Computed values

monoclinic Cd3ZnSe2Te2 in Cm, monoclinic, [001] axis strained uniaxially by -1% | DFT (r2SCAN) | length of lattice vector a 14.64 Å | lattice constant b 4.415 Å | c-axis length 7.574 Å | density 5.630 g/cm³ | mean distance to the closest neighbouring atom 2.612 Å | min. Cd–1NN distance 2.661 Å
tetragonal Sc2GaN3 in I4/mmm, tetragonal | DFT-PBEsol | bulk modulus B0 210 GPa
In4P2AsSb in P-4m2, at 6 GPa | hybrid DFT (HSE06) | calculated band-gap energy 0.87 eV
monoclinic CdNiSi2O6 in C2/c, monoclinic | DFT-PBEsol | total magnetic moment per atom 0.20 μB per atom
Al3B5N8 in P3m1 | PET-OMAD-S (machine-learned potential) (remark: doubtful: it includes the strain energy of another functional's geometry) | enthalpy of formation -0.62 eV per atom
orthorhombic TiTaO4 in Cmmm, orthorhombic | DFT-PBE | enthalpy of formation -2.84 eV per atom
trigonal In6NP3Sb2 in P3m1, trigonal | PET-OMat-S (machine-learned potential) | cell volume per atom 27.7 Å3/atom
cubic SrMgHfTiO6 in F-43m, cubic, 4 GPa | SevenNet-0 (machine-learned potential) | cell volume per atom 12.5 Å3/atom
HfZr2WF12 in R-3m | DFT-PBEsol | density 4.648 g/cm³ | mean distance to the closest neighbouring atom 2.031 Å | length of lattice vector a 6.151 Å | c-axis length 25.28 Å | average nearest-neighbor distance at the 6-coordinate W site 2.050 Å
orthorhombic ordered In0.75Al0.25Sb in Pmmm, orthorhombic | DFT (LDA) | calculated band-gap energy 0.00 eV
orthorhombic Fe7Co in Pmmm, orthorhombic | EAM (force field) (remark: without LO-TO splitting) | ω_max(Γ) 274 cm^-1
tetragonal Mn3Pt3Ni2 in P4mm, tetragonal, using the Mn3Co3Ni2 cell parameters | DFT-PBEsol | electronic DOS in a window of about ±0.2 eV centered on the Fermi energy 0.915 states/eV per atom